Formula, Symmetry, System, Theory, Result
S24 Si1 Zn23, Cm, -, r²SCAN, heat of formation -0.91 eV atom⁻¹
Ir1 Te4 Y1, Pnma, (101) surface plane, r2SCAN+rVV10, E_vac − EF 5.21 eV
delafossite CuTaN2, R-3m, -, r²SCAN, K0 220 GPa
H2 O2 Zn2, Cmc2₁, -, r²SCAN, magnetic moment 0.00 Bohr magnetons per atom
K1 N1 O1 Ti1, Pca2₁, -, "r2SCAN, harmonic", "lowest Γ-point optical phonon frequency (r2SCAN, negative if imaginary) 47 cm-1; highest q = 0 phonon frequency from the analytic part of the r2SCAN dynamical matrix 968 cm-1; r2SCAN minimum phonon frequency ω_min over cell-doubling modes (< 0 if imaginary) 35 cm-1; frequency of the leading phonon instability in r²SCAN (negative, 0 if no mode is unstable) 0 cm-1; max. phonon freq. (r2SCAN) 974 cm-1; avg. phonon freq. (DFT, r2SCAN) 333 cm-1"
Hf1 Hg1 O3, R3̄c, -, r2SCANh, average volume per atom 13.0 Å3/atom
In1 Ni4 Sn3, Pmmn, "(001) surface plane, slab: large", r²SCAN, r2SCAN-calculated hydrogen adsorption energy ΔE_H -0.68 eV; adsorption energy of CO calculated with the r²SCAN functional -1.80 eV; r2SCAN adsorption energy of H relative to that of CO 1.12 eV
Fe1 Gd1 Sc30 Se32 Te16, Fmm2, -, r2SCAN+rVV10, heat of formation -1.71 eV atom⁻¹
O9 Ru2 Sr3, R3̄m, -, r²SCAN, magnetic moment 0.00 Bohr magnetons per atom
Al1 Co6 Ge1, P4/mmm, (001) surface plane, r²SCAN, E_vac − EF 4.34 eV
C2 Hf2 N1 Zr1, Immm, -, r²SCAN, crystallographic density Dx 10.87 g cm⁻³; energy above the lowest-energy combination of other phases 4 meV per atom; cohesive energy 7.81 eV atom⁻¹; density of states at the Fermi energy 0.18 per eV per atom
O13 Si3 Sr1 Y4, P2₁/m, -, r²SCAN, self-trapped electron level depth 2.90 eV; self-trapping energy EST for electrons 0.71 eV; energy level below the CBM of an electron self-trapped on Y 2.90 eV
Ca1 O5 Pd2, P1̄, -, r²SCAN, average volume per atom 12.9 Å3/atom
Ba1 K2 O4 Ra2, R3̄m, (0001) surface plane, r²SCAN, ionization potential (semilocal DFT) 1.08 eV; χ (semilocal DFT) -1.48 eV
Si1 W2, P4₂/mnm, -, r²SCAN, magnetic moment 0.00 Bohr magnetons per atom
La5 O2 Zn2, Ima2, -, r2SCAN+rVV10, crystallographic density Dx 6.09 g cm⁻³; energy above the lowest-energy combination of other phases 74 meV per atom; cohesive energy 4.82 eV atom⁻¹; density of states at the Fermi energy 0.54 per eV per atom
Al2 Ba6 Ga10 O25, C2, -, evGW0 from r2SCAN, smallest direct gap from eigenvalue self-consistent GW0 6.31 eV
TbNiSiH2, P63/mmc, -, r²SCAN, average volume per atom 11.2 Å3/atom
As1 Cd1 Li3 Se1, R3̄m, -, r2SCAN+rVV10, K0 42 GPa
AgBi4Te3, R-3m, -, r2SCAN+D4, crystallographic density Dx 8.54 g cm⁻³; density of states at the Fermi energy 0.33 per eV per atom
Li2Sr2ScAlN4, P21, -, r²SCAN, magnetic moment 0.00 Bohr magnetons per atom
Cu1 Lu1 Se2, C2/m, -, DD-r2SCANH with spin-orbit coupling, computed energy gap 2.08 eV
La4V3SiO16, C2, -, r2SCAN+U, rigidity modulus 33 GPa; Young's modulus E 91 GPa
Cs1 F3 Tl1, Fm3̄m, (111) surface plane, r2SCAN+rVV10, surface energy 0.26 J m⁻²